r²SCAN gives NiCoNb4 (P4/mcc, #124) (spin-orbit: if heavy) a logarithmic moment ω_log of the Eliashberg spectral function at the r2SCAN level, after any spin-orbit correction of 17.3 meV, a clean-limit λL (r2SCAN, SOC-corrected where applicable) of 75 nm, a r2SCAN superconducting coherence length in the clean limit, including any spin-orbit correction of 63 nm, a r2SCAN pairing gap variation over the Fermi surface, with spin-orbit correction if any of 32 %, a λep⟨(ħω)²⟩ in r²SCAN, including any correction for spin–orbit coupling of 243 meV² and a superconducting thermodynamic critical field Bc at T = 0 K of 54 mT.

r2SCAN+rVV10 predicts that BiSbAs (P-3m1, #164) has a modulus of elasticity in shear of 24 GPa and a tensile modulus of 60 GPa.

r2SCAN+rVV10 predicts that MgZnTe3 (Pnma) has a magnetic moment of 0.00 μ_B/atom.

HSE06+D3 predicts that AlCuSi2P4 (I-42m, #121) has a low-frequency dielectric constant of 10.9.